First-principles data

Task: estimate the CCSD(T)//ωB97X-D3(BJ) result for the gas-phase dissociative electron attachment e⁻ + SiMe2Cl2 → SiMe2Cl + Cl⁻ (remark: not checked against measurements).
Answer: 0 K thermochemical threshold energy 1.41 eV